Computed values

A Ga atom (bonded to 4 O; 2.85 Å from the defect) at an O vacancy holding two H (charge +2; as one H on metal and a hydroxyl; the missing O was bonded to 2 In and 2 Zn; nearest metals In at 1.9 Å, In at 2.1 Å, Zn at 2.4 Å, Zn at 3.1 Å and Ga at 3.6 Å) in low-density amorphous InGaZnO₄ (5.53 g/cm³) was studied in r2SCAN meta-GGA (remark: such values missed their lab check; a learned potential made the glass), where its ⁷¹Ga C_Q equals -15.7 MHz and its electric-field-gradient (EFG) asymmetry η equals 0.57.